Computed values

r²SCAN+rVV10+SOC predicts that CdPb<sub>2</sub>Se<sub>2</sub>Te (Immm, orthorhombic) has an electronic DOS in a window of about ±0.2 eV centered on the Fermi energy of 0.026 states/eV per atom.
r²SCAN predicts that PtCo<sub>2</sub>W(100) surface (I-4m2, tetragonal) (9.1 Å thick film) has an electronic DOS in a window of about ±0.2 eV centered on the Fermi energy of 0.783 states/eV per atom, a degree of spin polarisation around E<sub>F</sub> of -11.50 % and a largest single-site spin moment (m<sub>max</sub>) of 1.947 μB.
r²SCAN predicts that In<sub>3</sub>Pd<sub>2</sub>Sc<sub>3</sub>(10-10) surface (P-62m, hexagonal) (19.2 Å thick film) has an electronic DOS in a window of about ±0.2 eV centered on the Fermi energy of 0.656 states/eV per atom.
r²SCAN predicts that Ru<sub>2</sub>MoHf<sub>3</sub> (P4/mmm, tetragonal) has an electronic DOS in a window of about ±0.2 eV centered on the Fermi energy of 0.637 states/eV per atom.
GGA-PBEsol gives PdNi2Si4 (R-3m) an electronic DOS in a window of about ±0.2 eV centered on the Fermi energy of 0.277 states/eV per atom, a VRH shear modulus G of 66.20 GPa, an E<sub>Hill</sub> of 176.0 GPa, an elastic stiffness c11 of 246.8 GPa, an elastic stiffness c12 of 163.2 GPa and an elastic stiffness c13 of 94.23 GPa.
HSEsol gives a (101) film of InZn<sub>2</sub>Hf<sub>3</sub> (~12 Å thick ({301} of the parent tetragonal lattice)) an electronic DOS in a window of about ±0.2 eV centered on the Fermi energy of 0.768 states/eV per atom.
r²SCAN+rVV10 gives Ru2Ni3Cu2 (R-3m) an electronic DOS in a window of about ±0.2 eV centered on the Fermi energy of 1.012 states/eV per atom, a degree of spin polarisation around E<sub>F</sub> of -38.45 % and a largest single-site spin moment (m<sub>max</sub>) of 0.830 μB.
GGA-PBEsol predicts that the (10-11) surface of Au3Ag2In3 (P63/mcm) (11.0 Å film) has an electronic DOS in a window of about ±0.2 eV centered on the Fermi energy of 0.346 states/eV per atom.
r²SCAN gives ZnRh<sub>2</sub>Ba (R-3m, rhombohedral) an electronic DOS in a window of about ±0.2 eV centered on the Fermi energy of 0.590 states/eV per atom and a mean Fermi speed of 2.499 10⁵ m/s.
r²SCAN predicts that Zr<sub>2</sub>YN<sub>3</sub>(001) surface (I4/mmm, tetragonal) (7.0 Å thick film) has an electronic DOS in a window of about ±0.2 eV centered on the Fermi energy of 0.227 states/eV per atom.
HSE gives Pt<sub>5</sub>Y<sub>4</sub>Ca(101) surface (P4/mmm, tetragonal) (10.2 Å thick film) an electronic DOS in a window of about ±0.2 eV centered on the Fermi energy of 0.444 states/eV per atom.
LDA gives TaGeSb(100) surface (P4/nmm, tetragonal) (5.6 Å thick film) an electronic DOS in a window of about ±0.2 eV centered on the Fermi energy of 0.823 states/eV per atom.
r²SCAN+SOC gives MnTlCs<sub>2</sub>Cl<sub>6</sub> (Fm-3m, cubic) an electronic DOS in a window of about ±0.2 eV centered on the Fermi energy of 0.202 states/eV per atom, a largest single-site spin moment (m<sub>max</sub>) of 4.053 μB and a maximum on-site orbital magnetic moment (absolute value) of 0.003 μB.
r²SCAN predicts that a sheet of PtSeTe (P-3m1) (3 layers) has an electronic DOS in a window of about ±0.2 eV centered on the Fermi energy of 0.285 states/eV per atom.
HSE gives Cu<sub>2</sub>NiSr(11-20) surface (R-3m, rhombohedral) (4.1 Å thick film) an electronic DOS in a window of about ±0.2 eV centered on the Fermi energy of 0.413 states/eV per atom.
r²SCAN gives a (11-20) film of SnAuBa (approximately 12 Å thick, with Si on the outermost Sn sites) an electronic DOS in a window of about ±0.2 eV centered on the Fermi energy of 0.601 states/eV per atom.